Zn2Ba3P4 (space group C2/m); r2SCAN+rVV10; modulus of rigidity: 32.5 GPa; elastic modulus: 80.6 GPa; Poisson's ratio: 0.24; ρ_calc: 4.82 g/cc; bulk modulus −V(∂P/∂V): 51.7 GPa; universal anisotropy index A^U: 0.36
AgCuLa (space group C2/m); r²SCAN; modulus of rigidity: 17.2 GPa; elastic modulus: 47.7 GPa; Poisson's ratio: 0.38; ρ_calc: 7.80 g/cc; bulk modulus −V(∂P/∂V): 65.9 GPa; universal anisotropy index A^U: 2.4
In2IrSm (space group Cmcm); r²SCAN; modulus of rigidity: 33.5 GPa; elastic modulus: 90.4 GPa; Poisson's ratio: 0.35; ρ_calc: 10.6 g/cc; bulk modulus −V(∂P/∂V): 98.7 GPa; universal anisotropy index A^U: 1.7
C9H14O4S (space group P-1); r2SCAN+rVV10; modulus of rigidity: 5.7 GPa; elastic modulus: 14.9 GPa; Poisson's ratio: 0.31; ρ_calc: 1.52 g/cc; bulk modulus −V(∂P/∂V): 12.8 GPa; universal anisotropy index A^U: 3.1
ordered Ba0.5Sr0.5Pd2Ge (space group P-6m2); r²SCAN; modulus of rigidity: 23.7 GPa; elastic modulus: 63.7 GPa; Poisson's ratio: 0.35; ρ_calc: 7.30 g/cc; bulk modulus −V(∂P/∂V): 65.8 GPa; universal anisotropy index A^U: 1.1
Ga2Pt4Nb3 (space group C2/m); r²SCAN; modulus of rigidity: 84.7 GPa; elastic modulus: 226 GPa; Poisson's ratio: 0.33; ρ_calc: 14.1 g/cc; bulk modulus −V(∂P/∂V): 227 GPa; universal anisotropy index A^U: 0.53
Ag2YbSi2 (space group I4/mmm); r²SCAN; modulus of rigidity: 47.8 GPa; elastic modulus: 122 GPa; Poisson's ratio: 0.28; ρ_calc: 7.98 g/cc; bulk modulus −V(∂P/∂V): 91.9 GPa; universal anisotropy index A^U: 0.10
Te3Se (space group C2/m); r2SCAN+rVV10; modulus of rigidity: 8.6 GPa; elastic modulus: 24.6 GPa; Poisson's ratio: 0.42; ρ_calc: 6.48 g/cc; bulk modulus −V(∂P/∂V): 45.0 GPa; universal anisotropy index A^U: 16